CdHgZn2S4 in Cm by PET-MAD-S 1.6 (machine-learned potential) → bulk modulus K 64 GPa
AlInO<sub>3</sub> in R32, rhombohedral by SevenNet-l3i5+D3(BJ) (machine-learned potential) → bulk modulus K 197 GPa
HfZr<sub>3</sub>Si<sub>4</sub>Se<sub>4</sub> in I4mm, tetragonal by PET-OMAD-S+D3(BJ) (machine-learned potential) → bulk modulus K 124 GPa
CoPt<sub>2</sub>Ni in Pmmm, orthorhombic by PET-OMat-S (machine-learned potential) → bulk modulus K 189 GPa
Sc<sub>3</sub>Al<sub>2</sub>N<sub>5</sub> in Immm, orthorhombic by PET-MAD-S 1.6 (machine-learned potential) → bulk modulus K 216 GPa
Rb<sub>2</sub>AgSb in Cmcm, orthorhombic by PET-OMat-S (machine-learned potential) → bulk modulus K 14 GPa
Na<sub>2</sub>BaCdSb<sub>2</sub> in Pmc2<sub>1</sub>, orthorhombic by DFT (r2SCAN) → bulk modulus K 29 GPa
Ba<sub>6</sub>GaBiO<sub>2</sub> in P4/mmm, tetragonal by SevenNet-l3i5 (machine-learned potential) → bulk modulus K 29 GPa
Mg2Cd2ZnCuO6 in Cm by MACE-MPA-0 (machine-learned potential) → bulk modulus K 103 GPa
Si<sub>3</sub>As<sub>4</sub> in P-43m, cubic by DFT (r2SCAN) → bulk modulus K 66 GPa
In<sub>6</sub>Sb<sub>2</sub>AsP<sub>3</sub> in P31m, trigonal by DFT (PBE) → bulk modulus K 47 GPa
Mn<sub>2</sub>FeGe in Ama2, orthorhombic by PET-OMat-S (machine-learned potential) → bulk modulus K 127 GPa